First-principles data

[ωB97M(2)//PBE0-D3(BJ)] the gas-phase reaction Ti(iBu)(NMe2)3 → TiH(NMe2)3 + Me2C=CH2 (remark: not checked against measurements): enthalpy of reaction at 298 K = 104.2 kJ mol⁻¹
[DFT (r2SCAN)] LiNbO3 in R3c, LiNbO3-type structure, in compression along [10-10], other stresses relaxed (remark: past the first instability in r2SCAN): true compressive stress at 18% compression = 44.9 GPa, true compressive stress at 20% compression = 50.5 GPa, true compressive stress at 21% compression = 51.4 GPa, true compressive stress at 22% compression = 51.5 GPa